First-principles data

WAlAs (110) surface [No. 107], thickness t = 9.3 Å
functional: PET-OMat-S (machine-learned potential)
surface formation energy: 1.53 J m-2

MnFe₂Ni₉ (0001) surface [No. 164], thickness t = 18.2 Å
functional: DFT (PBEsol)
surface formation energy: 2.44 J m-2

CuGaTe₂ (copper gallium telluride) [No. 166], (11-20) face, thickness t = 4.0 Å
functional: DFT (PBEsol)
surface formation energy: 0.37 J m-2

TaWGe₂Si₂ (010) surface [No. 38], thickness t = 7.0 Å
functional: DFT (PBEsol)
surface formation energy: 2.20 J m-2

TeS₃ (111) surface [No. 229], thickness t = 6.4 Å
functional: DFT (PBE)
surface formation energy: 0.05 J m-2

BaAgAs (11-20) surface [No. 194], thickness t = 6.8 Å
functional: DFT (PBEsol)
surface formation energy: 0.85 J m-2

η2-AlCu (100) surface [No. 12], thickness t = 6.0 Å
functional: DFT (PBE)
surface formation energy: 1.38 J m-2

β-cesium chloride (001) surface, thickness t = 6.9 Å
functional: DFT (PBE)
remark: doubtful: it includes the strain energy of another functional's geometry
surface formation energy: 0.07 J m-2

VPtNi (100) surface [No. 44], thickness t = 6.6 Å
functional: DFT (PBEsol)
surface formation energy: 2.77 J m-2

Ti₃CN₂ (010) surface [No. 71], thickness t = 6.3 Å
functional: DFT (PBEsol)
surface formation energy: 1.59 J m-2

Sc₃In₂N₅ (100) surface [No. 12], thickness t = 9.3 Å
functional: DFT (PBE)
surface formation energy: 2.14 J m-2

WMo (001) surface [No. 11], thickness t = 5.1 Å
functional: DFT (r2SCAN)
remark: doubtful: it includes the strain energy of another functional's geometry
surface formation energy: 3.55 J m-2